Simulation summary

crystal & symmetry & theory & Abbe number \\
\hline
Ag(HF2)2 & Fddd & r²SCAN+rVV10 shifted to the HSE06 gap & 7.6 \\